DFT results

| crystal | symmetry | case | method | remark | calculated band gap [eV] |
|---|---|---|---|---|---|
| BaZnBiSb (1 0 0) surface | I4/mmm | film 9.1 angstroms in thickness | DFT (PBEsol) | - | 0.00 |
| Mg2Pd4Sn3 | - | (001) film, about 9 Å thick ({0001} on the underlying hexagonal axes), with Pb for the outermost Sn | HSE12s | - | 0.00 |
| MgCrF6 (11-20) surface | P312 | film 4.8 angstroms in thickness | HSE06 hybrid DFT | - | 3.31 |
| CaV3O8 (1 1 0) surface | C2/m | film 9.3 angstroms in thickness | HSE06 hybrid DFT | - | 2.59 |
| Pd4AuCu (1 1 0) surface | P4/mmm | film 11.7 angstroms in thickness | HSE06 hybrid DFT | - | 0.00 |
| vacancy-ordered double perovskite Cs2HfBr6 (1 1 1) surface | - | film 18.7 angstroms in thickness | DFT-LDA | - | 3.25 |
| ordered SnS0.2Se0.8 (1 0 0) surface | I4/mmm | film 8.4 angstroms in thickness | r2SCAN meta-GGA | - | 0.99 |
| CoNi2Au6Ga6 | R3 | - | HSE06 hybrid DFT | - | 0.00 |
| LaY2In3Se6 | C2/m | - | HSE06 hybrid DFT | - | 1.46 |
| Ca2PdO4 | Fd-3m | - | WC | - | 0.00 |
| ScAsSe | Pnma | (001) surface, 9.0 Å film | r2SCAN meta-GGA | - | 0.41 |
| MgMn2Cl6 | C2/m | - | HSE06 hybrid DFT | not the ground state | 4.66 |
| Rh3Cu3Ni2 | Amm2 | - | DFT (PBEsol) | - | 0.00 |
| SrPt2CuSi2 (10-10) surface | P-3m1 | film 10.8 angstroms in thickness | r2SCAN+SOC | - | 0.00 |
| Y3FeAl3Sn2 (10-10) surface | P-62m | film 18.6 angstroms in thickness | r2SCAN meta-GGA | - | 0.00 |
| CaHfO3 | R-3 | (0001) surface, 10.1 Å film | DFT (PBEsol) | - | 3.48 |